Computed values

According to GGA-PBEsol, orthorhombic PdSn(100) surface (12.2 Å film) has a work function of 4.4 eV.

At the GGA-PBE level, the (100) surface of WMoN2 (Imm2) (7.2 Å film) shows a work function of 4.4 eV.

At the r2SCAN meta-GGA level, a free-standing 2D crystal of AlF3 shows an ionization energy of 11.2 eV.

According to GGA-PBE, a neutral Pt monovacancy (V_Pt) (site 1 of 3) in IrPt3Al6 (P3m1, No. 156) (30-atom cell, from the pure elements) (remark: doubtful: it includes the strain energy of another functional's geometry) has a formation energy of 2.9 eV.

At the DFT-LDA level, a substitutional Cl impurity at the Se site (Cl_Se) in Li4SrSe2Br2 (P4/mmm, No. 123) (1 in 8) shows a calculated widest gap near the Fermi level of 2.687 eV and a calculated gap between filled and empty levels of 0.000 eV.

According to GGA-PBE, PtCuAl4(100) surface (I422, No. 97) (6.1 Å film) has a mean distance to the nearest neighbour of 2.514 Å, a distance between the film's outermost nuclei of 4.873 Å and a shortest distance between two atoms of 2.496 Å.

According to GGA-PBEsol, a substitutional Ta impurity at the Nb site (Ta_Nb) in NbSi2 (P3112, No. 151) (1 in 9) has a density of states within about 0.4 eV of the Fermi level of 0.323 states/eV per atom.

According to GGA-PBEsol, a substitutional N impurity at the O site (N_O) in InCu3O2 (R-3m, No. 166) (1 in 8) has a substitution energy of 2.4 eV.

According to GGA-PBE, the (100) surface of rutile VO2 (P42/mnm) (6.9 Å film) has a surface energy of 0.5 J/m2.

At the DFT-LDA level, a neutral Si monovacancy (V_Si) in alpha-quartz SiO2 (27-atom cell) (remark: doubtful) shows a calculated gap between filled and empty levels of 0.166 eV.

At the DFT-LDA level, a (010) surface slab of InPb (about 10 Å thick ({110} on the underlying cubic axes)) shows a work function of 4.1 eV.

According to GGA-PBEsol, SnGeSi2O8 (P1, No. 1) (remark: doubtful) has a hole mass (harmonic mean over directions) of 3.140 m_e.

At the PBE+D3(BJ) level, a free-standing 2D crystal of MnBi2Se2Te2 (R3m, No. 160) (1 layer) (remark: doubtful) shows an electron affinity of 3.8 eV.

At the GGA-PBEsol level, a neutral Au monovacancy (V_Au) (next to 6 Ag and 6 Au) in Ag3Au5 (I4/mmm, No. 139) (32-atom cell) shows a density of states within about 0.4 eV of the Fermi level of 0.268 states/eV per atom.

According to GGA-PBE, a (100) film of MnAlGe (about 10 Å thick, with Cr for the outermost Mn) has a net magnetic moment of 0.7 μB/atom.

At the GGA-PBEsol level, Ge4S2SeTe(010) surface (Cm, No. 8) (7.9 Å film) shows a mean distance to the nearest neighbour of 2.510 Å, a distance between the film's outermost nuclei of 6.403 Å and a shortest distance between two atoms of 2.382 Å.

According to PET-OMat-S (machine-learned potential), a substitutional Sn impurity at the Si site (Sn_Si) in NaAlSi (Cmme, No. 67) (under -1% of biaxial strain in the (110) plane, 1 in 8) has a substitution energy of 0.1 eV.

At the GGA-PBE level, VWN2 (Imm2, No. 44) shows a density of states within about 0.2 eV of the Fermi level of 0.527 states/eV per atom, a mean Fermi velocity of 3.843 10⁵ m/s, a shear modulus (Hill average) of 231.0 GPa, a Young's modulus (Hill average) of 569.8 GPa, a Poisson's ratio (Hill average) of 0.233 and a longitudinal speed of sound in a polycrystal of 7.617 km/s.

As measured, CsI (Pm-3m) has an ionisation energy of 6.4 eV (photoemission threshold). According to GGA-PBEsol, CsI(001) surface (Fm-3m, No. 225) (3.8 Å film) has an ionization energy of 5.4 eV.

According to GGA-PBEsol, a neutral interstitial H atom (H_i) in NbC (F-43m, No. 216) (32-atom cell, C-rich) has a formation energy of -0.2 eV.

At the HSE03 level, a free-standing 2D crystal of Nb2W2Te3Se5 (remark: doubtful: the step to a band edge, which was taken from another method's bands, may not hold here) shows an ionization energy of 5.5 eV.

According to rSCAN, a substitutional Cl impurity at the C site (Cl_C) (site 2 of 2) in Hf4C3N (R-3m, No. 166) (1 in 12) has a density of states within about 0.4 eV of the Fermi level of 0.220 states/eV per atom.

At the PET-OMat-S (machine-learned potential) level, PdPt5Ge3 (Amm2, No. 38) shows a lowest optical phonon at the zone centre (negative if imaginary) of 41.85 cm⁻¹.

At the GGA-PBE level, the (001) surface of Pt2Mo-type VNi2 (Immm) (11.3 Å film) (remark: doubtful: it includes the strain energy of another functional's geometry) shows a surface energy of 2.7 J/m2.